| formula | case | method | remark | binding energy per atom against isolated adatoms (positive if bound) [eV] |
|---|---|---|---|---|
| Ti_2 supported on Si(100)(2×1)-H, two H per dimer (one on each dimer atom) | lowest form found, including any reaction with the surface | HSE06+D3(BJ)//r2SCAN+rVV10 | the same calculation in r2SCAN+rVV10 missed its lab check; an atom lies within the surface; it reacts with the surface, and a lower structure may well be missing | 0.36 |